DFT results

| compound | symmetry | system | functional | remark | result |
|---|---|---|---|---|---|
| wurtzite AlN | P63mc | S on N's site next to a vacancy of N, charge -2, atom: Al with 2 N at 2.07 to 2.11 Å, 1 S at 2.34 Å and 3 Al at 2.38 to 2.66 Å, 1.4 Å from the defect | r²SCAN ΔSCF | such values missed their lab check, which had only other elements | binding-energy shift of the Al 2p photoemission peak from its position in the defect-free material -2.81 eV; Al 2p initial-state CLS vs. defect-free bulk -1.97 eV; final-state term of the Al 2p CLS (referenced to the defect-free bulk) -0.84 eV |
| Al2O3 film on the Al0.25Ga0.75N(0001) substrate | - | Al atom (bonded to 3 N at 1.87 to 1.93 Å; 1.9 Å from the defect's centre; 3.5 Å into the Al0.25Ga0.75N from the interface at the Ga face (0001) of Al0.25Ga0.75N) at an N vacancy (charge 0; spin moment 1 μB; 4.0 Å into the Al0.25Ga0.75N from the interface at the Ga face (0001) of Al0.25Ga0.75N) in a stack | PBEsol ΔSCF on HSE06 geometries | atoms' shifts narrowly missed their lab check; one small model of the interface; the glass has partly ordered; the mean of any spin-split line; includes a move of the unpaired electrons, which photoemission may not show; the frozen core made Al's shifts 12% off in test molecules | ΔEB(Al 2p) relative to the same atom in the defect-free system 0.07 eV |